Calculated properties

When Nd2O2Se [P-3m1] is calculated with r2SCAN meta-GGA, the ρ is 6.78 g cm⁻³ and the energy relative to competing phases is -119 meV per atom.
When tetragonal AIS is calculated with r2SCAN+rVV10, the ΔEf is -0.55 eV atom⁻¹.
We ran r2SCAN meta-GGA on HfZr₂VAl₃ [P6̄m2] (ISPIN = 1) and found that its volume is 18.1 Å³ per atom.
We ran r2SCAN meta-GGA on Li₂TeO₄ (lithium tellurate) [P4₁22] and found that its ΔEf is -1.68 eV atom⁻¹.
We ran r2SCAN meta-GGA on AlB2-type uranium diboride (ISPIN = 1) and found that its ρ is 13.08 g cm⁻³, its cohesive energy (E_coh) is 6.53 eV atom⁻¹ and its DOS at the Fermi level is 0.78 per eV per atom. Experimentally, UB2 (P6/mmm) has a cohesive energy of 430.3 kcal/mol (derived from formation enthalpy at 298 K). Experimentally, UB2 (hexagonal, P6/mmm) has a density of 12.73 g/cm³ (theoretical density).
When ZnAl₂Te₄ (zinc aluminum telluride) [Cmc2₁] is calculated with HSE06 hybrid DFT, the calculated electronic band gap is 2.31 eV.
When normal spinel Mg2SnO4 [Fd-3m] is calculated with r2SCAN meta-GGA, the ΔEf is -2.47 eV atom⁻¹.
When defect chalcopyrite zinc gallium sulfide is calculated with r2SCAN meta-GGA, the clamped-ion permittivity ε∞ computed with the r2SCAN functional is 5.51.